Simulation summary

Nb₃V₂Zn (space group Cmmm)
functional: OFR2
remark: doubtful: it includes the strain energy of another functional's geometry
mixing energy relative to V₅Zn and Nb₅Zn in the Cmmm structure: 33.36 meV per atom